Calculations on nickel at the silicon position (Ni$_{Si}$) in Co$_2$FeSi [Fm$\bar{3}$m] (1 in 8) with r2SCAN+rVV10 yield a substitution energy of 1.53 eV.
Calculations on bromine at the sulfur position (Br$_{S}$) in HfSTe [P2$_1$/m] (1 in 8) with rev-vdW-DF2 yield a substitution energy of 0.65 eV.